Computed values

[scalar-relativistic PBE0] single gas-phase pair of neutral K and Ca atoms, lowest electronic state found, head-on collision, by centre-of-mass energy (remark: not checked against measurements): turning-point distance for a collision energy of 1000 eV = 0.4735 Å, turning-point distance for a collision energy of 3000 eV = 0.3079 Å
[scalar-relativistic PBE0] an isolated pair of neutral Co and Xe atoms, lowest electronic state found, head-on collision, by centre-of-mass energy (remark: not checked against measurements): turning-point distance for a collision energy of 1 eV = 2.258 Å, turning-point distance for a collision energy of 3 eV = 1.955 Å, turning-point distance for a collision energy of 10 eV = 1.646 Å, turning-point distance for a collision energy of 30 eV = 1.386 Å, turning-point distance for a collision energy of 100 eV = 1.101 Å, turning-point distance for a collision energy of 300 eV = 0.869 Å
[scalar-relativistic PBE0] single gas-phase pair of neutral Ne and Se atoms, lowest electronic state found, head-on collision, by centre-of-mass energy (remark: not checked against measurements): turning-point distance for a collision energy of 1 eV = 2.132 Å, turning-point distance for a collision energy of 3 eV = 1.746 Å, turning-point distance for a collision energy of 10 eV = 1.369 Å, turning-point distance for a collision energy of 30 eV = 1.114 Å, turning-point distance for a collision energy of 100 eV = 0.869 Å, turning-point distance for a collision energy of 300 eV = 0.660 Å
[scalar-relativistic PBE0] single gas-phase pair of neutral K and Ag atoms, lowest electronic state found, head-on collision, by centre-of-mass energy (remark: not checked against measurements): turning-point distance for a collision energy of 1000 eV = 0.585 Å, turning-point distance for a collision energy of 3000 eV = 0.3978 Å
[scalar-relativistic CCSD(T)] single gas-phase pair of neutral Li and N atoms, lowest electronic state found, head-on collision, by centre-of-mass energy (remark: not checked against measurements): turning-point distance for a collision energy of 1000 eV = 0.146 Å, turning-point distance for a collision energy of 3000 eV = 0.0684 Å
[scalar-relativistic CCSD(T)] single gas-phase pair of neutral Pd and Xe atoms, lowest electronic state found, head-on collision, by centre-of-mass energy (remark: not checked against measurements): turning-point distance for a collision energy of 1 eV = 2.098 Å, turning-point distance for a collision energy of 3 eV = 1.955 Å, turning-point distance for a collision energy of 10 eV = 1.736 Å, turning-point distance for a collision energy of 30 eV = 1.500 Å, turning-point distance for a collision energy of 100 eV = 1.229 Å, turning-point distance for a collision energy of 3000 eV = 0.524 Å
[scalar-relativistic PBE0] single gas-phase pair of neutral Zn and Kr atoms, lowest electronic state found, head-on collision, by centre-of-mass energy (remark: not checked against measurements): turning-point distance for a collision energy of 1 eV = 2.426 Å, turning-point distance for a collision energy of 3 eV = 2.026 Å, turning-point distance for a collision energy of 10 eV = 1.642 Å, turning-point distance for a collision energy of 30 eV = 1.341 Å, turning-point distance for a collision energy of 100 eV = 1.041 Å, turning-point distance for a collision energy of 300 eV = 0.811 Å
[scalar-relativistic CCSD(T)] single gas-phase pair of neutral Na and Se atoms, lowest electronic state found, head-on collision, by centre-of-mass energy (remark: not checked against measurements): turning-point distance for a collision energy of 1 eV = 1.846 Å, turning-point distance for a collision energy of 3 eV = 1.712 Å, turning-point distance for a collision energy of 10 eV = 1.463 Å, turning-point distance for a collision energy of 30 eV = 1.170 Å, turning-point distance for a collision energy of 100 eV = 0.890 Å, turning-point distance for a collision energy of 300 eV = 0.676 Å
[scalar-relativistic CCSD(T)] an isolated pair of neutral B and Tl atoms, lowest electronic state found, head-on collision, by centre-of-mass energy (remark: not checked against measurements; lacks spin-orbit coupling, which matters here): turning-point distance for a collision energy of 1 eV = 1.706 Å, turning-point distance for a collision energy of 3 eV = 1.588 Å, turning-point distance for a collision energy of 10 eV = 1.378 Å, turning-point distance for a collision energy of 30 eV = 1.135 Å, turning-point distance for a collision energy of 100 eV = 0.867 Å
[scalar-relativistic Hartree-Fock] single gas-phase pair of neutral Mn and Sb atoms, lowest electronic state found, head-on collision, by centre-of-mass energy (remark: not checked against measurements): turning-point distance for a collision energy of 1000 eV = 0.616 Å, turning-point distance for a collision energy of 3000 eV = 0.4382 Å
[scalar-relativistic CCSD(T)] single gas-phase pair of neutral V and Cd atoms, lowest electronic state found, head-on collision, by centre-of-mass energy (remark: not checked against measurements): turning-point distance for a collision energy of 1 eV = 2.239 Å, turning-point distance for a collision energy of 3 eV = 1.999 Å, turning-point distance for a collision energy of 10 eV = 1.678 Å, turning-point distance for a collision energy of 30 eV = 1.387 Å, turning-point distance for a collision energy of 100 eV = 1.081 Å, turning-point distance for a collision energy of 300 eV = 0.828 Å
[scalar-relativistic Hartree-Fock] single gas-phase pair of neutral Li and Si atoms, lowest electronic state found, head-on collision, by centre-of-mass energy (remark: not checked against measurements): turning-point distance for a collision energy of 1000 eV = 0.2052 Å, turning-point distance for a collision energy of 3000 eV = 0.1073 Å
[scalar-relativistic PBE0] single gas-phase pair of neutral Ga and Cs atoms, lowest electronic state found, head-on collision, by centre-of-mass energy (remark: not checked against measurements): turning-point distance for a collision energy of 1 eV = 2.365 Å, turning-point distance for a collision energy of 3 eV = 2.130 Å, turning-point distance for a collision energy of 10 eV = 1.801 Å, turning-point distance for a collision energy of 30 eV = 1.488 Å, turning-point distance for a collision energy of 100 eV = 1.158 Å, turning-point distance for a collision energy of 300 eV = 0.901 Å
[scalar-relativistic PBE0] single gas-phase pair of neutral Ar and Bi atoms, lowest electronic state found, head-on collision, by centre-of-mass energy (remark: not checked against measurements; lacks spin-orbit coupling, which matters here): turning-point distance for a collision energy of 1 eV = 2.684 Å, turning-point distance for a collision energy of 3 eV = 2.224 Å, turning-point distance for a collision energy of 10 eV = 1.820 Å, turning-point distance for a collision energy of 30 eV = 1.507 Å, turning-point distance for a collision energy of 100 eV = 1.174 Å
[scalar-relativistic PBE0] single gas-phase pair of neutral H and N atoms, lowest electronic state found, head-on collision, by centre-of-mass energy (remark: not checked against measurements): turning-point distance for a collision energy of 1000 eV = 0.0700 Å
[scalar-relativistic PBE0] single gas-phase pair of neutral He and Re atoms, lowest electronic state found, head-on collision, by centre-of-mass energy (remark: not checked against measurements; lacks spin-orbit coupling, which matters here): turning-point distance for a collision energy of 1 eV = 1.946 Å, turning-point distance for a collision energy of 3 eV = 1.529 Å, turning-point distance for a collision energy of 10 eV = 1.159 Å, turning-point distance for a collision energy of 30 eV = 0.915 Å, turning-point distance for a collision energy of 100 eV = 0.667 Å
[scalar-relativistic PBE0] single gas-phase pair of neutral Mg and Sb atoms, lowest electronic state found, head-on collision, by centre-of-mass energy (remark: not checked against measurements): turning-point distance for a collision energy of 1 eV = 2.121 Å, turning-point distance for a collision energy of 3 eV = 1.931 Å, turning-point distance for a collision energy of 10 eV = 1.639 Å, turning-point distance for a collision energy of 30 eV = 1.320 Å, turning-point distance for a collision energy of 100 eV = 1.013 Å, turning-point distance for a collision energy of 300 eV = 0.775 Å
[scalar-relativistic LDA] single gas-phase pair of neutral Al and Rb atoms, lowest electronic state found, head-on collision, by centre-of-mass energy (remark: not checked against measurements): turning-point distance for a collision energy of 1000 eV = 0.4999 Å, turning-point distance for a collision energy of 3000 eV = 0.3262 Å
[scalar-relativistic CCSD(T)] single gas-phase pair of neutral Co and Ta atoms, lowest electronic state found, head-on collision, by centre-of-mass energy (remark: not checked against measurements; lacks spin-orbit coupling, which matters here): turning-point distance for a collision energy of 3 eV = 1.555 Å, turning-point distance for a collision energy of 10 eV = 1.420 Å, turning-point distance for a collision energy of 30 eV = 1.254 Å, turning-point distance for a collision energy of 100 eV = 1.040 Å
[scalar-relativistic PBE0] an isolated pair of neutral As and Br atoms, lowest electronic state found, head-on collision, by centre-of-mass energy (remark: not checked against measurements): turning-point distance for a collision energy of 1000 eV = 0.609 Å, turning-point distance for a collision energy of 3000 eV = 0.423 Å
[scalar-relativistic LDA] single gas-phase pair of neutral Ne and Lu atoms, lowest electronic state found, head-on collision, by centre-of-mass energy (remark: not checked against measurements): turning-point distance for a collision energy of 1000 eV = 0.504 Å, turning-point distance for a collision energy of 3000 eV = 0.346 Å
[scalar-relativistic CCSD(T)] an isolated pair of neutral La and Ta atoms, lowest electronic state found, head-on collision, by centre-of-mass energy (remark: not checked against measurements; lacks spin-orbit coupling, which matters here): turning-point distance for a collision energy of 1 eV = 1.948 Å, turning-point distance for a collision energy of 3 eV = 1.873 Å, turning-point distance for a collision energy of 10 eV = 1.720 Å, turning-point distance for a collision energy of 30 eV = 1.520 Å, turning-point distance for a collision energy of 100 eV = 1.255 Å, turning-point distance for a collision energy of 300 eV = 1.006 Å
[scalar-relativistic PBE0] single gas-phase pair of neutral Cs and Tl atoms, lowest electronic state found, head-on collision, by centre-of-mass energy (remark: not checked against measurements; lacks spin-orbit coupling, which matters here): turning-point distance for a collision energy of 1 eV = 2.573 Å, turning-point distance for a collision energy of 3 eV = 2.324 Å, turning-point distance for a collision energy of 10 eV = 1.986 Å, turning-point distance for a collision energy of 30 eV = 1.661 Å, turning-point distance for a collision energy of 100 eV = 1.325 Å
[scalar-relativistic CCSD(T)] single gas-phase pair of neutral K and Se atoms, lowest electronic state found, head-on collision, by centre-of-mass energy (remark: not checked against measurements): turning-point distance for a collision energy of 1 eV = 2.032 Å, turning-point distance for a collision energy of 3 eV = 1.898 Å, turning-point distance for a collision energy of 10 eV = 1.641 Å, turning-point distance for a collision energy of 30 eV = 1.342 Å, turning-point distance for a collision energy of 100 eV = 1.046 Å, turning-point distance for a collision energy of 300 eV = 0.775 Å